Compound; Space group; Method; Remark; Energy of mixing from ScInN2 and AlInN2 in the P2/m structure [meV/atom]
monoclinic Sc₂AlIn₃N₆; #10; r2SCAN meta-GGA; doubtful: the cell and its end members may not have kept one structure; 21.01
ScAl2In3N6; P2/m; DFT-LDA; doubtful: it includes the strain energy of another functional's geometry; 41.34